Simulation summary

At the CCSD(T)//ωB97X-D3(BJ) level, the F⁻ + SiHF⁺ ion-pair channel of gas-phase SiHF<sub>2</sub> under electron impact (remark: not checked against measurements) shows a thermodynamic threshold energy at 0 K of 11.34 eV.
At the HSE06 on r2SCAN geometries level, a Zn atom (bonded to 4 O; 2.56 Å from the defect) at an O vacancy holding two H (charge +2; as one H on metal and a hydroxyl; the missing O was bonded to 1 In, 1 Ga and 2 Zn; nearest metals In at 2.0 Å, Zn at 2.2 Å, Zn at 2.4 Å, Ga at 2.6 Å and Zn at 3.5 Å) in amorphous indium gallium zinc oxide with an atomic ratio of In:Ga:Zn = 1:1:2 (remark: such values missed their lab check; a learned potential made the glass; includes a lasting rearrangement of the glass) shows a C_Q(⁶⁷Zn) of -20.4 MHz.
At the HSE06 on r2SCAN geometries level, a Ga atom (bonded to 4 O; 3.14 Å from the defect) at interstitial H (charge +1; as a hydroxyl; nearest metals Ga at 2.4 Å, Zn at 2.4 Å, Ga at 2.6 Å, In at 2.9 Å and Ga at 3.1 Å) in amorphous In-Ga-Zn oxide (In:Ga:Zn = 1:3:6) (remark: such values missed their lab check; a learned potential made the glass; the sign means little, as η is near 1) shows a ⁷¹Ga NMR quadrupolar coupling parameter C_Q of 26.8 MHz.
According to transition-state theory on r2SCAN+rVV10, the reaction O-H* + GaMe3 → O-GaMe2* + CH4 (GaMe3 = trimethylgallium) at a full inhibitor layer of aniline (bound by aniline + OH* → C6H6N* + H2O; 4.5 per nm²), less one molecule per cell, on amorphous Al<sub>2</sub>O<sub>3</sub> surface with an OH density of 7.2 nm⁻² (1.11 nm² supercell, gas pressure 10 Pa) (remark: not checked against measurements; a higher saddle may lie on the way; one patch of a glass that a learned potential made; the slab has a lower form; with estimated vibrations) has a log10(r<sub>net</sub> / s⁻¹) per site at 150 °C, competing reactions neglected of -7.3, a log10(r<sub>net</sub> / s⁻¹) per site at 250 °C, competing reactions neglected of -6.6 and a log10(r<sub>net</sub> / s⁻¹) per site at 350 °C, competing reactions neglected of -6.1.
According to harmonic transition-state theory on r2SCAN+rVV10//rev-vdW-DF2, CH<sub>2</sub>N* dissociation to HCN* and H* on C54-phase TiSi<sub>2</sub>(131) with mixed Si/Ti termination (indexed with a < b < c) (remark: the same calculation in rev-vdW-DF2 missed its lab check on barriers; the surface itself rearranges) has a log10(k<sub>rev</sub>/s⁻¹) at 300 °C, per site at unit coverages of 9.0.
According to a mean-field microkinetic model on optB88-vdW//rev-vdW-DF2 (worse than guessing on published processes), thermal ALD of Ru on the Ru(10-15) surface from bis(ethylcyclopentadienyl)ruthenium(II) and H<sub>2</sub> (doses: 10 Pa for 2 s then 100 Pa for 10 s, with 5 s purges) (remark: this model missed its lab check; every site acts as a step edge in the model; the precursor already loosens a ligand as it lands; the model has no sink for the precursor's carbon, so any that stays limits growth; no growth of Ru; that may be false, as this functional puts deposition too far uphill) has a net Ru GPC at 100 °C of 0.00 atoms/nm².
According to CCSD(T)//ωB97X-D3(BJ), the gas-phase dissociative electron attachment e⁻ + Sn(NMe2) → Sn + NMe2⁻ (remark: not checked against measurements; an atom's spin-orbit lowering may be too small) has a thermodynamic threshold energy at 0 K of 2.07 eV.
At the DD-RSH-CAM level, a Ni-on-In substitution in zinc-blende indium(III) phosphide (F-43m, no. 216) (remark: this charge state isn't settled) shows a shortest Ni–P separation, defect charge -1 of 2.42 Å and a Ni off-site displacement, q = -1 of 0.06 Å.
At the ωB97M(2)//PBE0-D3(BJ) level, the gas-phase reaction AsH2(NiPr2) → AsH + HNiPr2 (remark: not checked against measurements) shows an enthalpy of reaction at 298 K of 118.0 kJ mol⁻¹.
According to LAK on r2SCAN geometries, an O atom (neighbours Zn at 2.07 Å (which has 4 O), In at 2.08 Å (5 O), In at 2.11 Å (6 O), Zn at 2.21 Å (5 O); 2.52 Å from the defect) at interstitial H (charge 0; as H on metal; nearest metals Zn at 1.7 Å, Zn at 1.8 Å, Zn at 2.9 Å, In at 3.1 Å and Zn at 3.2 Å) in a-InZnO (In:Zn = 1:2) (remark: a learned potential made the glass; this form is never the stable one in HSE06) has a s contribution to the local spin moment in the PAW sphere of 0.005 electrons and an α minus β p-electron population in the atom's PAW sphere of 0.089 electrons.
According to r2SCAN+rVV10, a free-standing (010) film of 6 cation layers cut from monoclinic (P21/c) ZrO2 (in-plane lattice relaxed, with areas as cut, bare) (remark: not checked against measurements) has an effective coordination number (ECoN) of cation layer 1, counted from the surface (average of the two surfaces) of 5.2, an effective coordination number (ECoN) of cation layer 2, counted from the surface (average of the two surfaces) of 6.4 and an effective coordination number (ECoN) of cation layer 3, counted from the surface (average of the two surfaces) of 6.6.
According to DFT-r2SCAN, interstitial oxygen in amorphous indium gallium zinc oxide (In:Ga:Zn = 4:2:3) (charge 0, as a peroxide ion, with O bonded to In at 2.11 Å, In at 2.29 Å, and O bonded to In at 2.17 Å, In at 2.21 Å) (remark: a learned potential made the glass) has an O–O bond length of 1.468 Å, a highest harmonic LVM wavenumber of the defect in a rigid host of 916 1/cm and an average Bader charge of those O atoms of -0.71 e.